Calculated properties

[r2SCAN+rVV10] C3H16Cd2N2O14S3 (P-1, No. 2): per-atom electron population of the occupied N(2p) states = 4.0, centroid of the occupied N 2p PDOS (E_VBM = 0) = -6.84 eV, per-atom electron population of the occupied H(1s) states = 0.5, centroid of the occupied H 1s PDOS (E_VBM = 0) = -5.93 eV, per-atom electron population of the occupied Cd(4d) states = 10, centroid of the occupied Cd 4d PDOS (E_VBM = 0) = -5.79 eV
[r2SCAN meta-GGA] Pb2LaSbO6 (R-3, No. 148): per-atom electron population of the occupied La(4f) states = 0.3, centroid of the occupied La 4f PDOS (E_VBM = 0) = -1.75 eV, per-atom electron population of the occupied Sb(5s) states = 0.7, centroid of the occupied Sb 5s PDOS (E_VBM = 0) = -7.52 eV, per-atom electron population of the occupied Sb(5p) states = 1.1, centroid of the occupied Sb 5p PDOS (E_VBM = 0) = -4.22 eV
[r2SCAN+rVV10] Sr2CaUAs4 (P2/m): per-atom electron population of the occupied U(6d) states = 2.9, per-atom electron population of the occupied U(5f) states = 2.8, occupied U 5f band centre relative to EF = -0.79 eV, per-atom electron population of the occupied As(4s) states = 1.6, occupied As 4s band centre relative to EF = -9.48 eV, per-atom electron population of the occupied As(4p) states = 4.2
[r2SCAN meta-GGA] intermetallic In2Ga8Al (P4/mmm, No. 123): per-atom electron population of the occupied In(5s) states = 1.2, occupied In 5s band centre relative to EF = -4.49 eV, per-atom electron population of the occupied In(5p) states = 1.6, occupied In 5p band centre relative to EF = -3.82 eV, per-atom electron population of the occupied Ga(4s) states = 1.2, occupied Ga 4s band centre relative to EF = -5.67 eV
[r2SCAN meta-GGA] Ra2Am(BO3)2 (C2/m, No. 12): per-atom electron population of the occupied Am(6d) states = 0.9, occupied Am 6d band centre relative to EF = -6.63 eV, per-atom electron population of the occupied Am(5f) states = 6.9, occupied Am 5f band centre relative to EF = -0.32 eV, per-atom electron population of the occupied B(2p) states = 1.0, occupied B 2p band centre relative to EF = -7.79 eV
[r2SCAN meta-GGA] intermetallic Ba2Au2Sn (C2/c, No. 15): per-atom electron population of the occupied Ba(5p) states = 6.0, occupied Ba 5p band centre relative to EF = -14.17 eV, per-atom electron population of the occupied Au(5d) states = 9.8, occupied Au 5d band centre relative to EF = -4.59 eV, per-atom electron population of the occupied Sn(5s) states = 1.7, occupied Sn 5s band centre relative to EF = -7.07 eV
[r2SCAN meta-GGA] Sc2MgPt2 (Immm): per-atom electron population of the occupied Sc(3d) states = 1.8, occupied Sc 3d band centre relative to EF = -2.37 eV, per-atom electron population of the occupied Pt(5d) states = 9.1, occupied Pt 5d band centre relative to EF = -3.91 eV
[r2SCAN meta-GGA] Mn5Ga3Ge2 (Cmcm): per-atom electron population of the occupied Mn(3d) states = 5.7, occupied Mn 3d band centre relative to EF = -2.83 eV, per-atom electron population of the occupied Ga(4s) states = 1.2, occupied Ga 4s band centre relative to EF = -6.74 eV, per-atom electron population of the occupied Ga(4p) states = 2.3, occupied Ga 4p band centre relative to EF = -3.64 eV